Calculations on ordered Ta2Se0.5S0.5 [P4mm] with r2SCAN+rVV10, from the Fermi surface yield a mean plasma frequency of 2.67 eV.
With Boltzmann equation in r2SCAN, we obtain for Cd2Sn2AsP3 [C2] a share of the lattice thermal conductivity that is tunnelling between modes at 300 K by the Boltzmann equation in r2SCAN of 0.40 %, a ratio of the best direction's lattice thermal conductivity to the worst's at 300 K by the Boltzmann equation in r2SCAN of 1.16, a lattice thermal conductivity in its worst direction at 300 K by the Boltzmann equation in r2SCAN of 11.93 W/(m K), a mean width of the phonons, as a share of their frequency, at 300 K by the Boltzmann equation in r2SCAN of 0.88 % and a mean lattice thermal conductivity at 300 K by the Boltzmann equation in r2SCAN of 12.84 W/(m K).